Computed values

compound, symmetry, case, functional, lattice constant a [Å], lattice constant c [Å], mean distance from the doped site to its 9 nearest neighbours [Å], change in volume per atom [%]
tetragonal Y2Pd2In, P4/mbm, "nickel incorporated on the palladium sublattice, 1 of 12 replaced", r²SCAN, 7.716, 3.662, 2.888, -0.799